First-principles data

DFT-HSE06 gives AgCuAl2Te4 (space group I-4) a calculated smallest valence-to-conduction band gap at the same k-point of 2.074 eV.